First-principles data

Formula & Functional & Remark & Result \\
\hline
a-(Ta2O5)0.319(ZrO2)0.519(La2O3)0.163 & r2SCAN+rVV10 & a learned potential made the glass & density 6.944 g/cm³; Young's modulus E 106 GPa; avg. CN of cations 6.47; avg. bond length 2.175 angstrom; formation energy -3.44 eV per atom \\
a-Ge30Se55S15 & r2SCAN+rVV10 & a learned potential made the glass & density 3.806 g/cm³; Young's modulus E 14.1 GPa; average number of nearest neighbors per atom 2.60; avg. bond length 2.344 angstrom; formation energy -0.199 eV per atom \\
a-Ga10Ge10Te58Se22 & r2SCAN+rVV10 & a learned potential made the glass & density 5.204 g/cm³; Young's modulus E 20.2 GPa; average number of nearest neighbors per atom 2.58; avg. bond length 2.619 angstrom; formation energy -0.0925 eV per atom \\
a-(La2O3)0.51(Ta2O5)0.49 & r2SCAN+rVV10 & a learned potential made the glass & density 7.200 g/cm³; Young's modulus E 83.8 GPa; avg. CN of cations 6.56; avg. bond length 2.278 angstrom; formation energy -3.46 eV per atom \\